Experimentally, SiO2 (amorphous) has a mean surface energy of 0.26 J/m² (296 K, total surface energy, anhydrous, heat of solution).
Q: What does PBEsol give for alpha-cristobalite SiO2(100) (P41212) (7.5 Å thin film)?
A: The surface energy per unit area is 0.48 J m⁻².

Task: estimate the MACE-MPA-0 (machine-learned potential) result for L12 NbCo3(111) (6.2 Å thin film).
Answer: surface energy per unit area 2.27 J m⁻²